First-principles data

At the r2SCAN+rVV10 level, HoBr2Cl (space group C2/m, monoclinic) shows a nearest-neighbour bond length d(Ho–Cl) of 2.62 Å and a nearest-neighbour bond length d(Ho–Br) of 2.78 Å.

At the r2SCAN meta-GGA level, LaScGa (space group Cmcm, orthorhombic) shows a nearest-neighbour bond length d(Sc–Ga) of 2.86 Å and a nearest-neighbour bond length d(La–Ga) of 3.18 Å.

At the r2SCAN meta-GGA level, Ti2Ta4V (space group P-1, triclinic) shows a nearest-neighbour bond length d(Ti–V) of 2.68 Å and a nearest-neighbour bond length d(Ta–V) of 2.74 Å.

According to r2SCAN meta-GGA, MoNi4Pt4 (space group I4/mmm, tetragonal) has a nearest-neighbour Ni–Ni distance of 2.57 Å, a nearest-neighbour Pt–Pt distance of 2.66 Å and a nearest-neighbour bond length d(Mo–Pt) of 2.67 Å.

At the r2SCAN+rVV10 level, K2AuTaS4 (space group Fddd, orthorhombic) shows a nearest-neighbour bond length d(Ta–S) of 2.29 Å, a nearest-neighbour bond length d(Au–S) of 2.52 Å and a nearest-neighbour bond length d(K–S) of 3.31 Å.

At the r2SCAN meta-GGA level, Zr4As3P (space group R-3m) shows a nearest-neighbour bond length d(Zr–P) of 2.62 Å and a nearest-neighbour bond length d(Zr–As) of 2.69 Å.

At the r2SCAN meta-GGA level, Mn7AuN2 (space group P4/mmm, tetragonal) shows a nearest-neighbour bond length d(Mn–N) of 1.99 Å, a nearest-neighbour Mn–Mn distance of 2.82 Å and a nearest-neighbour bond length d(Mn–Au) of 2.83 Å.

At the r2SCAN meta-GGA level, KTeO2Br (space group P21/m, monoclinic) shows a nearest-neighbour bond length d(Te–O) of 1.81 Å, a nearest-neighbour bond length d(K–O) of 2.74 Å and a nearest-neighbour bond length d(Te–Br) of 3.10 Å.

According to r2SCAN+rVV10, Rb2Sc2PaSe6 (space group C2/m) has a nearest-neighbour bond length d(Sc–Se) of 2.73 Å, a nearest-neighbour bond length d(Pa–Se) of 2.85 Å and a nearest-neighbour bond length d(Rb–Se) of 3.38 Å.

At the r2SCAN meta-GGA level, Hf3NbZn2 (space group P4/mmm, tetragonal) shows a nearest-neighbour bond length d(Hf–Zn) of 2.88 Å and a nearest-neighbour bond length d(Hf–Nb) of 2.91 Å.

According to r2SCAN meta-GGA, MnAsSe (space group P21/c) has a nearest-neighbour bond length d(As–Se) of 2.41 Å and a nearest-neighbour bond length d(Mn–As) of 2.59 Å.

At the r2SCAN meta-GGA level, Cm2AuP2O (space group C2/m) shows a nearest-neighbour P–P distance of 2.21 Å, a minimum Cm–O interatomic distance of 2.33 Å and a nearest-neighbour bond length d(Au–P) of 2.41 Å.

According to r2SCAN+U, YCrF6 (space group Fm-3m, cubic) has a nearest-neighbour bond length d(Cr–F) of 1.91 Å and a nearest-neighbour bond length d(Y–F) of 2.17 Å.

According to r2SCAN meta-GGA, ScIrPtIn (space group I-4m2) has a nearest-neighbour bond length d(Ir–In) of 2.82 Å, a nearest-neighbour bond length d(Sc–Ir) of 2.82 Å and a nearest-neighbour bond length d(Sc–Pt) of 2.82 Å.

According to r2SCAN+rVV10, C10H12Cl4CoN2 (space group P-1, triclinic) has a nearest-neighbour bond length d(N–H) of 1.03 Å, a nearest-neighbour bond length d(H–C) of 1.08 Å and a nearest-neighbour bond length d(Co–Cl) of 2.25 Å.

At the r2SCAN+U+rVV10 level, CsMnI2Cl (space group P4/mmm, tetragonal) shows a nearest-neighbour bond length d(Mn–Cl) of 2.50 Å, a nearest-neighbour bond length d(Mn–I) of 2.94 Å and a nearest-neighbour bond length d(Cs–I) of 3.86 Å.

According to r2SCAN meta-GGA, Ca3Ni3Ge (space group Cmcm) has a nearest-neighbour Ni–Ni distance of 2.40 Å, a nearest-neighbour bond length d(Ni–Ge) of 2.41 Å and a nearest-neighbour bond length d(Ca–Ni) of 2.78 Å.

According to r2SCAN+rVV10, PtTeIBr (space group P21/m, monoclinic) has a nearest-neighbour bond length d(Pt–Te) of 2.60 Å, a nearest-neighbour bond length d(Pt–I) of 2.76 Å and a nearest-neighbour bond length d(Te–Br) of 3.01 Å.

According to r2SCAN+U, Sr3Ti2NbO9 (space group P-3m1, trigonal) has a nearest-neighbour bond length d(Ti–O) of 1.95 Å, a nearest-neighbour bond length d(Nb–O) of 1.99 Å and a nearest-neighbour bond length d(Sr–O) of 2.77 Å.

At the r2SCAN meta-GGA level, NiRuPt6 (space group C2/m) shows a nearest-neighbour bond length d(Ni–Pt) of 2.72 Å, a nearest-neighbour Pt–Pt distance of 2.72 Å and a nearest-neighbour bond length d(Ru–Pt) of 2.75 Å.

According to r2SCAN meta-GGA, LaCu2Au4 (space group I4/mmm, tetragonal) has a nearest-neighbour Cu–Cu distance of 2.62 Å, a nearest-neighbour Au–Au distance of 2.80 Å and a nearest-neighbour bond length d(La–Au) of 2.99 Å.

At the r2SCAN meta-GGA level, PbLa2S4 (space group I-42d, tetragonal) shows a nearest-neighbour bond length d(La–S) of 2.91 Å and a nearest-neighbour bond length d(Pb–S) of 2.99 Å.

At the r2SCAN meta-GGA level, MoRhPt4 (space group C2/m, monoclinic) shows a nearest-neighbour Pt–Pt distance of 2.70 Å, a nearest-neighbour bond length d(Mo–Rh) of 2.75 Å and a nearest-neighbour bond length d(Rh–Pt) of 2.75 Å.

According to r2SCAN meta-GGA, Y3CuGa2Al3 (space group P-62m, hexagonal) has a nearest-neighbour bond length d(Cu–Al) of 2.68 Å, a nearest-neighbour bond length d(Ga–Al) of 2.73 Å and a nearest-neighbour bond length d(Y–Cu) of 2.85 Å.

According to r2SCAN meta-GGA, Bi3InMo2O12 (space group C2/c, monoclinic) has a nearest-neighbour bond length d(Mo–O) of 1.74 Å, a nearest-neighbour bond length d(In–O) of 2.13 Å and a nearest-neighbour bond length d(Bi–O) of 2.16 Å.

At the r2SCAN meta-GGA level, SrCa3Sn2 (space group Pmc21) shows a nearest-neighbour bond length d(Ca–Sn) of 3.14 Å and a nearest-neighbour bond length d(Sr–Sn) of 3.43 Å.

According to r2SCAN+rVV10, C4H6O7Sr (space group P21, monoclinic) has a nearest-neighbour bond length d(H–O) of 0.97 Å, a nearest-neighbour bond length d(H–C) of 1.10 Å, a nearest-neighbour bond length d(C–O) of 1.25 Å and a nearest-neighbour bond length d(Sr–O) of 2.49 Å.

At the r2SCAN meta-GGA level, MnFeAlSi (space group Pmmm, orthorhombic) shows a nearest-neighbour bond length d(Fe–Al) of 2.57 Å and a nearest-neighbour bond length d(Mn–Si) of 2.57 Å.

At the r2SCAN+rVV10 level, La2SbSe (space group R-3m, rhombohedral) shows a nearest-neighbour bond length d(La–Se) of 3.11 Å and a nearest-neighbour bond length d(La–Sb) of 3.20 Å.

At the r2SCAN meta-GGA level, ThInH (space group Cmcm, orthorhombic) shows a nearest-neighbour bond length d(Th–H) of 2.44 Å and a nearest-neighbour In–In distance of 2.80 Å.

According to r2SCAN+rVV10, Rb3LaCe2S6 (space group C2/m, monoclinic) has a nearest-neighbour bond length d(Ce–S) of 2.88 Å, a nearest-neighbour bond length d(La–S) of 2.91 Å and a nearest-neighbour bond length d(Rb–S) of 3.34 Å.

At the r2SCAN meta-GGA level, LiNdGe2 (space group Pnma) shows a nearest-neighbour Ge–Ge distance of 2.51 Å, a nearest-neighbour bond length d(Li–Ge) of 2.57 Å and a nearest-neighbour bond length d(Nd–Ge) of 3.08 Å.